DFT results

Q: What does r2SCAN give for an O atom (bonded to 1 In and 2 Ga; 3.35 Å from the defect) at interstitial H (charge +1; as a hydroxyl; nearest metals Ga at 2.4 Å, Ga at 2.5 Å, In at 2.5 Å, In at 2.6 Å and Zn at 3.3 Å) in amorphous InGaZnO4 (remark: such values missed their lab check; a learned potential made the glass)?
A: The ¹⁷O NMR quadrupolar coupling parameter C_Q is 5.11 MHz and the η (EFG) is 0.44.